DFT results

formula	space group	system	theory	remark	result
ordered Mg0.125Zn0.875Se	F-43m, No. 216	substitutional Sb on the Zn site, chemically ordered alloy, 4b position with a first shell of 4 Se at a mean radius of 2.47 Å, each μ fixed at its elemental-phase value	HSE06	not checked against measurements	defect formation enthalpy with the Fermi energy at midgap 2.86 eV; favored charge state for the Fermi level at the gap center 1 e; defect formation energy at the valence band maximum (q = +2) 1.25 eV; defect formation energy at the valence band maximum (q = +1) 1.61 eV; defect formation energy at the valence band maximum (q = 0) 3.58 eV; defect formation energy at the valence band maximum (q = -1) 6.02 eV
BiSbTe3	P2/m, No. 10	B at an interstitial site, ordered alloy, elemental reference states for all atomic chemical potentials	HSE06	an unsure finite-size correction; a lower state may be missing; not checked against measurements	defect formation enthalpy with the Fermi energy at midgap 2.07 eV; favored charge state for the Fermi level at the gap center 1 e; defect formation energy at the valence band maximum (q = +3) 1.17 eV; defect formation energy at the valence band maximum (q = +1) 1.75 eV
Mg3CdTe4	P-43m	interstitial Cl, an ordered alloy, with the pure elements as reservoirs	r2SCAN+rVV10 with HSE06 band edges	a lower state may be missing; not checked against measurements	defect formation enthalpy with the Fermi energy at midgap -0.88 eV; favored charge state for the Fermi level at the gap center -1 e
ordered Ga0.5Al0.5Sb	P-4m2, No. 115	substitutional Ir on the Al site, ordered alloy, elemental reference states for all atomic chemical potentials	HSE06	a lower state may be missing; a hybrid suits this metal reservoir poorly; not checked against measurements	defect formation enthalpy with the Fermi energy at midgap 2.10 eV; favored charge state for the Fermi level at the gap center 0.00 e; defect formation energy at the valence band maximum (q = +1) 1.78 eV; defect formation energy at the valence band maximum (q = 0) 2.10 eV
ordered Hf0.5Zr0.5O2	P21, No. 4	Pd at an interstitial site, ordered alloy, elemental reference states for all atomic chemical potentials	r2SCAN with HSE06 band edges	a lower state may be missing; not checked against measurements	defect formation enthalpy with the Fermi energy at midgap 5.28 eV; favored charge state for the Fermi level at the gap center 0.00 e
tetragonal BaTiO3	P4mm, No. 99	substitutional K on the Ti site, Δμ_i = 0 for all elements, relative to the elemental phases	r2SCAN with HSE06 band edges	the perfect host is probably unstable at 0 K; not checked against measurements	defect formation enthalpy with the Fermi energy at midgap 9.12 eV; favored charge state for the Fermi level at the gap center -3 e